DFT results

According to EAM (force field), tetragonal Fe4Co3Pt in P4/mmm (remark: doubtful: it relaxed to a cell whose proportions differ from the given one's by over 8%) has a min. optical phonon freq. at Γ (imag. as negative) of 89.76 cm⁻¹.